Simulation summary

When a free pair of neutral neon and vanadium atoms (for the lowest-energy unrestricted determinant found) is calculated with scalar-relativistic r2SCAN, the ⟨S²⟩ value at R = 1.5 Å is 8.75, the ⟨S²⟩ value at R = 1.6 Å is 8.75, the ⟨S²⟩ value at R = 1.8 Å is 8.75, the ⟨S²⟩ value at R = 2 Å is 8.75, the ⟨S²⟩ value at R = 2.2 Å is 8.75 and the ⟨S²⟩ value at R = 2.4 Å is 8.75.
When a free pair of neutral rhodium and tellurium atoms (for the lowest-energy unrestricted determinant found) is calculated with scalar-relativistic r2SCAN, the ⟨S²⟩ value at R = 1.4 Å is 3.76, the ⟨S²⟩ value at R = 1.5 Å is 0.76, the ⟨S²⟩ value at R = 1.6 Å is 0.76, the ⟨S²⟩ value at R = 1.8 Å is 0.76, the ⟨S²⟩ value at R = 2 Å is 3.76 and the ⟨S²⟩ value at R = 2.2 Å is 3.77.
We ran scalar-relativistic r2SCAN on a free pair of neutral vanadium and arsenic atoms (for the lowest-energy unrestricted determinant found) and found that its ⟨S²⟩ value at R = 0.25 Å is 0.00, its ⟨S²⟩ value at R = 0.3 Å is 0.00, its ⟨S²⟩ value at R = 0.35 Å is 0.00, its ⟨S²⟩ value at R = 0.4 Å is 0.00, its ⟨S²⟩ value at R = 0.45 Å is 0.00 and its ⟨S²⟩ value at R = 0.5 Å is 0.00.
When a free pair of neutral potassium and rhenium atoms (for the lowest-energy unrestricted determinant found) is calculated with scalar-relativistic r2SCAN, the ⟨S²⟩ value at R = 0.3 Å is 0.00, the ⟨S²⟩ value at R = 0.35 Å is 0.00, the ⟨S²⟩ value at R = 0.4 Å is 0.00, the ⟨S²⟩ value at R = 0.45 Å is 0.00, the ⟨S²⟩ value at R = 0.5 Å is 0.00 and the ⟨S²⟩ value at R = 0.6 Å is 0.00.
When a free pair of neutral scandium and indium atoms (for the lowest-energy unrestricted determinant found) is calculated with scalar-relativistic r2SCAN, the ⟨S²⟩ value at R = 0.3 Å is 0.00, the ⟨S²⟩ value at R = 0.35 Å is 2.00, the ⟨S²⟩ value at R = 0.4 Å is 2.01, the ⟨S²⟩ value at R = 0.45 Å is 2.01, the ⟨S²⟩ value at R = 0.5 Å is 2.01 and the ⟨S²⟩ value at R = 0.6 Å is 6.01.
We ran scalar-relativistic r2SCAN on an isolated pair of neutral Y and Sb atoms (lowest electronic state found, spin-unrestricted) and found that its ⟨S²⟩ value at R = 1.3 Å is 2.01, its ⟨S²⟩ value at R = 1.4 Å is 2.01, its ⟨S²⟩ value at R = 1.5 Å is 2.01, its ⟨S²⟩ value at R = 1.6 Å is 2.01, its ⟨S²⟩ value at R = 1.8 Å is 0.74 and its ⟨S²⟩ value at R = 2 Å is 0.35.
When a free pair of neutral rhodium and cesium atoms (for the lowest-energy unrestricted determinant found) is calculated with scalar-relativistic r2SCAN, the ⟨S²⟩ value at R = 0.8 Å is 2.01, the ⟨S²⟩ value at R = 0.9 Å is 0.43, the ⟨S²⟩ value at R = 1 Å is 0.00, the ⟨S²⟩ value at R = 1.1 Å is 0.00, the ⟨S²⟩ value at R = 1.2 Å is 0.00 and the ⟨S²⟩ value at R = 1.3 Å is 0.00.
When a free pair of neutral nitrogen and rubidium atoms (for the lowest-energy unrestricted determinant found) is calculated with scalar-relativistic r2SCAN, the ⟨S²⟩ value at R = 0.45 Å is 2.00, the ⟨S²⟩ value at R = 0.5 Å is 0.00, the ⟨S²⟩ value at R = 0.6 Å is 0.00, the ⟨S²⟩ value at R = 0.7 Å is 0.00, the ⟨S²⟩ value at R = 0.8 Å is 0.00 and the ⟨S²⟩ value at R = 0.9 Å is 0.00.